{"compound": "a-SiO₂ with a surface OH coverage of 4.1 per nm²", "system": "tetrakis(dimethylamido)hafnium adsorbed on a full inhibitor layer of trimethoxy(phenyl)silane (bound by SiPh(OMe)3 + H* → SiC8H11O2* + CH4O; 2.1 per nm²), less one molecule per cell,, supercell area of 1.45 nm²", "method": "transition-state theory on rev-vdW-DF2//r2SCAN+rVV10", "remark": "not checked against measurements; one patch of a glass that a learned potential made; the reference layer relaxed to a lower form; the slab has a lower form; with estimated vibrations", "Arrhenius activation energy of molecular desorption at 250 °C [eV]": 0.81, "log10 k_des (k_des in s⁻¹) for desorption of the intact molecule at 150 °C": 9.4, "log10 k_des (k_des in s⁻¹) for desorption of the intact molecule at 250 °C": 11.3, "log10 k_des (k_des in s⁻¹) for desorption of the intact molecule at 350 °C": 12.5}
{"compound": "gaseous AlCpH", "system": "name: (cyclopentadienyl)hydridoaluminium", "method": "ωB97M-V//ωB97X-D3(BJ)", "Al 3s AO contribution to the ionized MO (vertical ionization) [%]": 38, "Al 3p AO contribution to the ionized MO (vertical ionization) [%]": 31, "H 1s AO contribution to the ionized MO (vertical ionization) [%]": 16, "C 2p AO contribution to the ionized MO (vertical ionization) [%]": 11, "portion of the vertically ionised orbital falling outside the shells occupied in the free atoms [%]": 4, "RMS radius of the vertically ionized orbital [Å]": 1.9}
{"compound": "amorphous oxide with a metal composition of In:Ga:Zn = 2:1:1", "system": "12 O atoms (those within 4 Å of the defect) at an O vacancy holding one H (charge +1; as H on metal; the missing O was bonded to 2 In, 1 Ga and 1 Zn; nearest metals In at 2.1 Å, Zn at 2.2 Å, In at 2.2 Å, Ga at 2.5 Å and Zn at 3.0 Å)", "method": "r²SCAN", "remark": "not checked against measurements; a learned potential made the glass; without the cell's charged background, about 0.2 eV higher per unit of positive charge", "initial-state contribution to the mean oxygen 1s binding-energy shift from the same atoms in the absence of the defect [eV]": 0.12}
{"compound": "amorphous indium-zinc oxide (5:1 In:Zn)", "system": "In atom (bonded to 4 O; to 5 O without the defect; 2.61 Å from the defect) at an O vacancy (charge +2; the missing O was bonded to 3 In and 1 Zn; nearest metals Zn at 2.5 Å, In at 2.6 Å, In at 2.7 Å, In at 2.7 Å and In at 3.0 Å)", "method": "r²SCAN", "remark": "not checked against measurements; a learned potential made the glass; without the cell's charged background, about 0.2 eV higher per unit of positive charge; with the core hole its sign may differ", "initial-state contribution to the In 1s binding energy shift from the average over In atoms in the defect-free film [eV]": 0.97, "In 1s BE shift (initial state only, same atom, defective minus pristine) [eV]": 0.72}
{"compound": "oxygen vacancy near the a-SiO₂/a-InGaZnO₄ interface (model 2)", "system": "at a depth of 4.4 Å in amorphous SiO₂ from interface 1, 2-fold coordinated by Si", "method": "HISS", "remark": "one site in one model; a nearby site is lower; a lower state of another sort isn't counted; not converged with the cell's size; the same calculation in HSE06 missed its lab check", "effective correlation energy U for defect charge q = +1 [eV]": -0.87}
{"compound": "gas-phase reaction VO(OiPr)3 → VO(OH)(OiPr)2 + propene", "method": "transition-state theory on ωB97M-V//PBE0-D3(BJ)", "remark": "not checked against measurements", "log10 of the high-pressure-limit unimolecular rate constant k∞ in s⁻¹ at 200 °C": -12.2, "log10 of the high-pressure-limit unimolecular rate constant k∞ in s⁻¹ at 300 °C": -7.5, "log10 of the high-pressure-limit unimolecular rate constant k∞ in s⁻¹ at 400 °C": -4.2}
{"compound": "free pair of neutral arsenic and thallium atoms", "system": "lowest-energy electronic solution found, classical scattering integral over the repulsive part of the pair potential, energy as ECM", "method": "scalar-relativistic LDA", "remark": "not checked against measurements", "MTCS at 100 eV [Å²]": 4.86, "MTCS at 300 eV [Å²]": 3.20, "MTCS at 1000 eV [Å²]": 1.84, "MTCS at 3000 eV [Å²]": 1.01}
{"compound": "ZB AlN containing 12.5% calcium and 12.5% germanium (cation basis)", "system": "fully relaxed, single Al₃₆Ca₆Ge₆N₄₈ SQS", "method": "GGA-PBEsol", "remark": "not checked against measurements", "a-axis length [Å]": 4.485}
{"compound": "fluorinated (1̄11) surface of monoclinic HfO₂ with 18.3 F atoms per nm²", "system": "reaction Hf* + 4 F* + TMEDA(g) → Hf vacancy + HfF4(TMEDA)(g) (TMEDA = tetramethylethylenediamine) at a top Hf atom (originally bonded to already come out onto the surface, 6.3 Å from its site, and has 6 F), restructured surface, 1.31 nm² supercell", "method": "ωB97M-V//r2SCAN+rVV10", "remark": "not checked against measurements; the surface has many rebuilt forms, and lower ones may exist; the surface is metastable, as it has a lower form", "overall reaction energy per removed atom [eV]": 0.75}
{"compound": "LuSi", "space_group": "Cmcm", "system": "Lu_{Si} defect", "method": "RPBE + dilute-defect thermodynamics", "remark": "not checked against measurements", "low-temperature effective formation energy at exact stoichiometry [eV]": 4.34}
{"compound": "dissociation of adsorbed CH₃CHCH₂ into adsorbed CH₂CHCH₂ and H on Co(0001)", "method": "harmonic transition-state theory on r2SCAN+rVV10//rev-vdW-DF2", "remark": "the same calculation in rev-vdW-DF2 missed its lab check on barriers", "log10 of the forward rate constant in s⁻¹ at 200 °C": 6.8, "log10 of the forward rate constant in s⁻¹ at 300 °C": 7.9, "log10 of the forward rate constant in s⁻¹ at 400 °C": 8.7, "lg(k_rev/s⁻¹) at 300 °C, site-normalised, unit coverages": 2.4, "log10 of the reactive sticking probability at 300 °C": 0.0}
{"compound": "beta-Si3N4", "space_group": "P63/m", "system": "C on N's site, 2c (on the threefold axis) N site, neutral, 1 unpaired electron, 1e20 defects/cm³, averaged over directions", "method": "PBEsol (partly with r2SCAN force constants) + T-matrix and Boltzmann transport", "remark": "the same calculation in r2SCAN missed its lab check; leaves out scattering by the defect's spin or reorientation; this method makes the pure crystal's conductivity far too high", "phononic thermal conductivity kph at 200 K [W m-1 K-1]": 236, "phononic thermal conductivity kph at 400 K [W m-1 K-1]": 98.7, "phononic thermal conductivity kph at 600 K [W m-1 K-1]": 61.2}